Calculated properties

Crystal; Case; Functional; Remark; Result
SiMe3Cl adsorbed on bare 4H-SiC(11-20); 0.93 intact molecules per nm²; HSE06-D3//r²SCAN+rVV10; "the same calculation in r2SCAN+rVV10 missed its lab check; at best metastable, as a reacted form is lower in r2SCAN+rVV10"; adsorbate binding energy Eb (more negative = stronger binding) -1.09 eV
Ru(EtCp)2 adsorbed on fluorinated anatase TiO2(101), with 5.2 terminal F and 5.2 bridging F per nm²; 0.86 intact molecules per nm²; RPBE-D3//r²SCAN+rVV10; "not checked against measurements; its spin isn't that in which it was relaxed; the gap nearly closes, so it's sensitive to the cell and method"; adsorbate binding energy Eb (more negative = stronger binding) -1.21 eV
O3 adsorbate on Rh(111) with a preadsorbed Me-amd density of 2.5 nm⁻²; 1.57 nm² cell, Me-amd: N,N'-dimethylacetamidinate; optB88-vdW//rev-vdW-DF2; "the same calculation in rev-vdW-DF2 missed its lab check on clean surfaces; includes a transfer of charge that depends on the cell, and is probably overstated; an adsorbed state may be short-lived; only a state on top of the layer, and a chemisorbed one may have been missed; it may split as it lands"; adsorption energy ΔE_ads (exothermic negative) -1.39 eV
ZnMe2 adsorbed on bare monoclinic HfO2(-111); 0.76 intact molecules per nm²; rev-vdW-DF2//r²SCAN+rVV10; not checked against measurements; adsorbate binding energy Eb (more negative = stronger binding) -0.78 eV
Si2H6 adsorbed on Ir(111) precovered with 2.5 Me-amd per nm²; 1.61 nm² cell, Me-amd: N,N'-dimethylacetamidinate; optB88-vdW//rev-vdW-DF2; "the same calculation in rev-vdW-DF2 missed its lab check on clean surfaces; it may split as it lands"; adsorption energy ΔE_ads (exothermic negative) -0.59 eV
adsorbed (CH3)2NNH2 on Mo(110) with preadsorbed C6H6 at 1.7 per nm²; surface cell area 1.75 nm²; rev-vdW-DF2; this method missed its lab check on clean surfaces; adsorption energy ΔE_ads (exothermic negative) -1.36 eV
NO adsorbed at the bare (10-10) facet of GaN; 1.01 intact molecules per nm²; ωB97M-V//r²SCAN+rVV10; not checked against measurements; adsorbate binding energy Eb (more negative = stronger binding) -0.83 eV
SiCl4 adsorbed on silicon-terminated IrSi(011) (lattice axes b < a < c) with a precoverage of 19.1 Ir per nm²; surface cell area 1.57 nm²; optB88-vdW//rev-vdW-DF2; "the same calculation in rev-vdW-DF2 missed its lab check on clean surfaces; the surface itself rearranges"; adsorption energy ΔE_ads (exothermic negative) -0.71 eV
Co(CH2CHCH2)(CO)3 adsorbed on Co/Si-terminated CoSi(100) precovered with 20.5 Co per nm²; 1.56 nm² cell; r²SCAN+rVV10//rev-vdW-DF2; "the same calculation in rev-vdW-DF2 missed its lab check on clean surfaces; the energy of spin polarization is rev-vdW-DF2's; an adsorbed state may be short-lived; it may split as it lands; the slab's lower magnetic state isn't used"; adsorption energy ΔE_ads (exothermic negative) -5.10 eV
atomic Cl on Al-terminated RuAl(100) with 5.6 Cl per nm² preadsorbed; surface cell area 1.07 nm²; r²SCAN+rVV10//rev-vdW-DF2; "the same calculation in rev-vdW-DF2 missed its lab check on clean surfaces; the search may have missed a lower arrangement of the layer"; "adsorption energy ΔE_ads (exothermic negative) -3.74 eV; change in E_ads with respect to the pristine surface (positive = less strongly bound) 0.46 eV"
P(CH3)3 adsorbed on Al/Cu-terminated η2-CuAl(001) (axes b < c < a); -; r²SCAN+rVV10//rev-vdW-DF2; the same calculation in rev-vdW-DF2 missed its lab check; "adsorption energy ΔE_ads (exothermic negative) -1.52 eV; formation energy relative to CH4(g), PH3(g) and H2(g) -0.02 eV"
SiMe3(NMe2) adsorbed on bare Cu(110); coverage 0.93 per nm², intact; vdW-DF2; the same calculation in r2SCAN+rVV10 missed its lab check; adsorbate binding energy Eb (more negative = stronger binding) -0.75 eV
SiH3Cl adsorbed on Si-terminated CoSi2(111) precovered with 4.0 (Cp) per nm²; 1.49 nm² cell; optB88-vdW//rev-vdW-DF2; "the same calculation in rev-vdW-DF2 missed its lab check on clean surfaces; the layer has a lower arrangement that the search missed"; adsorption energy ΔE_ads (exothermic negative) -0.50 eV
EtSH adsorbed on AlN(10-10), with one OH on each top Al and one H on each top N; coverage 1.08 per nm², intact; rev-vdW-DF2//r²SCAN+rVV10; "not checked against measurements; the surface is metastable, as it has a lower form"; adsorbate binding energy Eb (more negative = stronger binding) -0.43 eV
ZrCl4 adsorbed on bare Ni(100); coverage 1.04 per nm², intact; vdW-DF2; the same calculation in r2SCAN+rVV10 missed its lab check; adsorbate binding energy Eb (more negative = stronger binding) -1.50 eV
CoCp2 adsorbed on bare bixbyite In2O3(111); 0.56 intact molecules per nm²; rev-vdW-DF2//r²SCAN+rVV10; "not checked against measurements; a self-trapped state could be lower; the gap nearly closes, so it's sensitive to the cell and method"; adsorbate binding energy Eb (more negative = stronger binding) -1.86 eV
Mo(CO)6 adsorbed on a freestanding MoS2 monolayer with one S vacancy per 16 top-layer S sites; 0.72 intact molecules per nm²; RPBE-D3//r²SCAN+rVV10; "not checked against measurements; at best metastable, as a reacted form is lower in r2SCAN+rVV10"; adsorbate binding energy Eb (more negative = stronger binding) -0.50 eV
AlI3 adsorbed on Al-terminated γ-TiAl(110) precovered with 6.6 I per nm²; 1.37 nm² cell; RPBE//rev-vdW-DF2; "the same calculation in rev-vdW-DF2 missed its lab check on clean surfaces; the surface itself rearranges; the layer rearranges into a higher form than its reference, and a lower one may exist; an adsorbed state may be short-lived; may include a further rebuilding of the surface"; adsorption energy ΔE_ads (exothermic negative) 3.20 eV
AlI3 adsorbed on an aluminum-terminated Al3Ta(110) slab precovered with 17.9 tantalum atoms per nm²; surface cell area 1.4 nm²; r²SCAN+rVV10//rev-vdW-DF2; "the same calculation in rev-vdW-DF2 missed its lab check on clean surfaces; an adsorbed state may be short-lived; it may split as it lands"; "adsorption energy ΔE_ads (exothermic negative) -4.78 eV; change in E_ads with respect to the pristine surface (positive = less strongly bound) -2.04 eV"
HNMe2 on bare NiO(100); 0.73 intact molecules per nm²; r²SCAN+rVV10; "not checked against measurements; no Hubbard U"; adsorbate binding energy Eb (more negative = stronger binding) -1.32 eV
pyridine adsorbed on a free monolayer of MoSe2; 0.66 intact molecules per nm²; r²SCAN+rVV10; not checked against measurements; adsorbate binding energy Eb (more negative = stronger binding) -0.47 eV
AlCl3 adsorbed on Al-terminated Ni2Al3(10-11); -; optB88-vdW//rev-vdW-DF2; the same calculation in rev-vdW-DF2 missed its lab check; "adsorption energy ΔE_ads (exothermic negative) -2.65 eV; formation energy relative to Al(s), HCl(g) and H2(g) -5.93 eV"
CoCp2 adsorbed on bare θ-TaN(0001), ending in Ta; 1.12 intact molecules per nm²; rev-vdW-DF2; "the same calculation in r2SCAN+rVV10 missed its lab check; partly dissociated, with a bond stretched by over 18%; the surface is metastable, as it has a lower form"; adsorbate binding energy Eb (more negative = stronger binding) -6.70 eV
adsorbed Cl atom on the Si-terminated (011) surface of PtSi (cell axes b < a < c) carrying 7.6 preadsorbed Pt per nm²; surface cell area 1.58 nm²; optB88-vdW//rev-vdW-DF2; "the same calculation in rev-vdW-DF2 missed its lab check on clean surfaces; the surface itself rearranges; the layer has a lower arrangement that the search missed"; "adsorption energy ΔE_ads (exothermic negative) -3.54 eV; change in E_ads with respect to the pristine surface (positive = less strongly bound) 0.25 eV"